{"formula": "unfunctionalized RuO₂(110)", "case": "ordered monolayer of the phosphonic acid C8H19O3P (R-PO(OH)2 → RPO3H* + H*, R = octyl, H* on a surface anion), molecules packed at 5.1 per nm², 2 to a cell", "xc": "r²SCAN+rVV10 on rev-vdW-DF2 geometries", "remark": "not checked against measurements; r2SCAN+rVV10's magnetism here may be an artefact; not every molecule is bonded to the surface; protons moved, so the layer isn't quite the equation's product; without spin, though the layer may be magnetic", "energy change per molecule on reaction of the gas with the uncoated surface (negative if energy is released) [eV]": -3.22}